| Compound | System | Functional | Remark | Absolute IR intensity A per cell (E-field perpendicular to the surface) [km/mol] |
|---|---|---|---|---|
| amorphous SiO₂ surface model (OH coverage = 4.1 nm⁻²) | band of the Si-O stretch of O bonded to Hf and Si (mixed with the motion of the slab's own bonds; one mode per cell) at the reacting site before the step O-H* + O-HfCl3* → (O)2HfCl2* + HCl (earlier: HfCl4 binds at O-H and loses Cl as HCl), simulation cell of 1.5 nm² | rev-vdW-DF2 | not checked against measurements; one small patch, and a learned potential made the glass | 320 |
| Si(110) covered with hydrogen except at the reacting site | band of the wag of SbH2 bonded to Si (mixed with the motion of the slab's own bonds; one mode per cell) at the reacting site after the step SbH3(g) → SbH2* + H* (at two bonded surface atoms (bare Si and bare Si)), simulation cell of 1.3 nm² | rev-vdW-DF2 | not checked against measurements; the product may have lower forms | 5.8 |